Calculated properties

We ran r2SCAN meta-GGA on the (0 1 0) facet of GaGe$_{8}$As (Imm2) and found that its vacuum work function is 4.82 eV.

We ran r2SCAN meta-GGA on LiPd$_{2}$Be$_{13}$B$_{2}$ (P-6m2) and found that its theoretical density is 3.86 g/cc, its decomposition energy ΔE$_{d}$ (compound minus competing phases) is 64 meV atom⁻¹, its E$_{coh}$ per atom is 4.17 eV per atom and its DOS at E$_{F}$ is 0.20 per eV per atom.

When SiTe$_{2}$O$_{8}$ (P2$_{1}$) is calculated with HSE06 hybrid DFT, the calculated smallest valence-to-conduction band separation at the same k-point is 3.26 eV.

When ZnGa$_{2}$GeN$_{4}$ (Cmc2$_{1}$) is calculated with r2SCAN meta-GGA, the volume is 11.3 A^3/atom.

When KLuMg2Zn2S6 (R-3m) (temperature: 300) is calculated with Boltzmann equation in PET-MAD, on a structure that the potential relaxed and DFT didn't, the relative coherence contribution to the lattice thermal conductivity at 300 K (BTE, machine-learned potential) is 1.71 %, the 4-phonon scattering normalised by total scattering for heat-transporting modes at 300 K (phonon Boltzmann equation, MLFF) is 7.7 %, the phonon MFP at 50% of cumulative κ$_{L}$ at 300 K from the Boltzmann transport equation with an MLIP is 44.9 nm, the κ$_{ph}$(300 K) along a from Boltzmann transport with a machine-learned force field is 9.35 W/m·K, the lattice thermal conductivity κ$_{b}$ at 300 K from BTE calculations with an ML potential is 9.35 W/m·K and the lattice thermal conductivity κ$_{L}$ in the c direction at 300 K from the phonon BTE with a machine learning interatomic potential is 2.51 W/m·K.

We ran r2SCAN+rVV10 on Li$_{7}$PbBi$_{7}$ZnCl$_{32}$ (P-4) and found that its dn_avg/dP is 11.48 10⁻³ per GPa, its maximum acousto-optic figure of merit M$_{2}$ for longitudinal waves is 12.60 10⁻¹⁵ s³/kg and its maximum Brillouin figure of merit n⁷p²/(ρv) is 281.9 10⁻⁹ m² s/kg.

When Y7O6F9 (Aem2) is calculated with r2SCAN meta-GGA, the volume is 13.3 A^3/atom.

We ran r2SCAN meta-GGA on the (0 1 2) facet of LiCdTiNbO$_{6}$ (Pc) and found that its γ$_{surf}$ is 1.02 J m⁻².

When Lu$_{2}$Mo$_{2}$O$_{7}$ (I4$_{1}$/a) is calculated with r2SCAN+U, the r²SCAN+U fraction of the positive part of CTE(300 K) compensated by modes with γ$_{i}$ < 0 is 0.00 %.

We ran r2SCAN+rVV10 on AcTe3 (Cmcm) and found that its calculated band gap is 0.00 eV.

We ran r2SCAN, for the best-conducting or the mean polarisation on MnPd$_{4}$ (I4/m) and found that its lowest plasmon energy (best-conducting or mean polarization) is 7.92 eV.

When ZnNb$_{4}$S$_{8}$ (F-43m) (start: r²SCAN, carriers: electrons) is calculated with G0W0@r2SCAN, the G0W0 electron effective mass along the lightest direction is 1.23 m₀, the m$_{e}$* (G0W0, heaviest direction) is 1.23 m₀, the assured DOS mass m$_{d}$* for electrons from G₀W₀ is 2.37 m₀, the electron Fermi-surface complexity factor from one-shot GW is 2.7 and the assured n-type complexity factor calculated with G0W0 is 2.7.

When the (01-15) surface of WMoO6 (R3) is calculated with r2SCAN+U (remark: may be polar), the γ$_{surf}$ is 0.92 J m⁻².

When the (0001) surface of Ca2BN2Cl (R-3m) is calculated with r2SCAN meta-GGA, the ionisation energy is 6.07 eV.

We ran HSE06 with spin-orbit coupling where it matters, averaged at 300 K, over all directions on litharge (PbO) and found that its average hole effective mass (HSE06) is 1.68 m₀.

We ran r2SCAN meta-GGA on AgCuGa$_{2}$O$_{4}$ (P-6m2) and found that its enthalpy of formation is -1.46 eV per atom.

We ran r2SCAN, for the best-conducting or the mean polarisation on Ba$_{7}$Bi$_{8}$O$_{24}$ (Pm-3m) and found that its lowest plasmon energy (best-conducting or mean polarization) is 1.78 eV.

We ran r2SCAN meta-GGA on Ca2TaNbO4F2 (Pma2) and found that its magnetic moment per atom is 0.00 Bohr magnetons per atom.

When MoBO₃ (R3̄c) is calculated with r2SCAN+U, the enthalpy of formation is -2.38 eV per atom.

We ran r2SCAN+DMFT at 600 K with a fixed double counting, paramagnetic, with an assumed rate for phonons on Fe$_{2}$Co$_{3}$NiGaSi (R3m) (double counting: fixed, bands: r2scan, kelvin: 600) and found that its ρ$_{DMFT}$(600 K) is 173 micro-ohm cm and its Seebeck coefficient S at T = 600 K from dynamical mean-field theory is -33 μV/K.

We ran r2SCAN meta-GGA on TiCo6Ga5 (Cmmm) and found that its max. atomic moment is 0.88 μ_B, its saturation magnetic polarisation J$_{s}$ is 0.00 T, its unsigned degree of spin polarisation at E$_{F}$ is 0.00 % and its energy of the lowest non-ferromagnetic order relative to the ferromagnetic state is -35 meV per magnetic atom.

When LiCaMgSbTe (P3m1) is calculated with r2SCAN meta-GGA, the volume is 27.7 A^3/atom.

When Cu$_{2}$PdO$_{3}$ (P4$_{2}$/mmc) is calculated with r2SCAN+U, the bulk modulus K is 167 GPa.

When InAs (P4$_{2}$/mnm) is calculated with r2SCAN+rVV10, the magnetic moment per atom is 0.00 Bohr magnetons per atom.